Simulation summary

Calculations on Fe substituting for Cu in RhCuSe4 in P2/m (1 in 4) with HISS yield a total spin moment per cell of 3 Bohr magnetons and a highest spin moment of any atom of 3.273 Bohr magnetons.

With hybrid DFT (HSE06), we obtain for an Al-on-Fe substitution in Ba₃Fe₂InO₉ in P3̄m1 (1 in 4) a total spin moment per cell of 9.711 Bohr magnetons and a highest spin moment of any atom of 3.323 Bohr magnetons.

With r²SCAN+rVV10, we obtain for a La-on-Sr substitution in NaSrRhF₆ in P312 (25% La) a total spin moment per cell of 1 Bohr magnetons and a highest spin moment of any atom of 0.388 Bohr magnetons.

Calculations on a neutral K vacancy in CsKNaP in P-3m1 (32-atom cell) with DFT-LDA yield a total spin moment per cell of 0.937 Bohr magnetons and a highest spin moment of any atom of 0.080 Bohr magnetons.

With r²SCAN+D3(BJ)-ATM, we obtain for Na substituting for Mg (site 2 of 2) in Mg3ZnO4 in C2/c (1 in 12) (remark: doubtful: the moment doesn't fit the electron count, so bands are partly filled on this k-mesh) a total spin moment per cell of 0.875 Bohr magnetons and a highest spin moment of any atom of 0.167 Bohr magnetons.

Calculations on a P-on-O substitution (site 2 of 3) in magnesia in Ibam (1 in 24) with DFT-LDA yield a total spin moment per cell of 1 Bohr magnetons and a highest spin moment of any atom of 0.717 Bohr magnetons.

Calculations on a neutral Hf vacancy in Sr₄HfO₆ in R3̄c (44-atom cell) with r²SCAN+D3(BJ) yield a total spin moment per cell of 4 Bohr magnetons and a highest spin moment of any atom of 0.546 Bohr magnetons.

Calculations on a neutral Br vacancy (site 1 of 2) in NaAg₂SbBr₆ in R3 (30-atom cell) with DFT (PBEsol) yield a total spin moment per cell of 1 Bohr magnetons and a highest spin moment of any atom of 0.389 Bohr magnetons.

Calculations on a neutral Br-on-Hg antisite defect (site 3 of 3) in Hg₅O₄Br₂ in Ibam (44-atom cell) with SCAN+rVV10 yield a total spin moment per cell of 1 Bohr magnetons and a highest spin moment of any atom of 0.321 Bohr magnetons.

With DFT-LDA, we obtain for a neutral Ge vacancy in Li4Sr3Ge2N6 in C2/m (45-atom cell) (remark: doubtful: the moment doesn't fit the electron count, so bands are partly filled on this k-mesh) a total spin moment per cell of 3.852 Bohr magnetons and a highest spin moment of any atom of 0.863 Bohr magnetons.

With DFT-LDA, we obtain for a Ge-on-Al substitution in a sheet of MgAl₂Se₄ (1 in 8) (remark: doubtful: the moment doesn't fit the electron count, so bands are partly filled on this k-mesh) a total spin moment per cell of 0.508 Bohr magnetons and a highest spin moment of any atom of 0.101 Bohr magnetons.

Calculations on a Ge-on-B substitution in magnesium boronitride in P4/mmm (1 in 8) with DFT-LDA (remark: doubtful) yield a total spin moment per cell of 0.000 Bohr magnetons and a highest spin moment of any atom of 0.000 Bohr magnetons.

Calculations on a neutral Cl vacancy in Y₃O₄Cl in Cmcm (32-atom cell) with optB86b-vdW yield a total spin moment per cell of 1.001 Bohr magnetons and a highest spin moment of any atom of 0.047 Bohr magnetons.

Calculations on a Ti-on-La substitution in LiLa₂FeO₆ in R3̄ (1 in 8) with MS0 (remark: not the ground state) yield a total spin moment per cell of 11 Bohr magnetons and a highest spin moment of any atom of 2.321 Bohr magnetons.

With MVS, we obtain for a Mn-on-Fe substitution in K₃NaFe₂O₈ in P3̄m1 (1 in 4) a total spin moment per cell of 7 Bohr magnetons and a highest spin moment of any atom of 1.593 Bohr magnetons.

With DFT-LDA, we obtain for a neutral Mo-on-S antisite (site 2 of 3) in Mo3VS6Se2 in P-6m2 (36-atom cell) (remark: doubtful: the moment doesn't fit the electron count, so bands are partly filled on this k-mesh) a total spin moment per cell of 4.614 Bohr magnetons and a highest spin moment of any atom of 1.717 Bohr magnetons.